DFT results

| compound | theory | remark | base-10 logarithm of the per-site forward rate constant in s⁻¹ at 200 °C and unit coverages | base-10 logarithm of the per-site forward rate constant in s⁻¹ at 300 °C and unit coverages | base-10 logarithm of the per-site forward rate constant in s⁻¹ at 400 °C and unit coverages |
|---|---|---|---|---|---|
| the reaction SiH4* + F* → SiH3* + HF* on Si-terminated C54-TiSi2(111) | harmonic transition-state theory on r²SCAN+rVV10//rev-vdW-DF2 | the same calculation in rev-vdW-DF2 missed its lab check on barriers; a pose with a barely broken bond is lower; the barrier may be far too high, as the path may not begin at the reactant's lowest pose | -4.0 | -1.5 | 0.2 |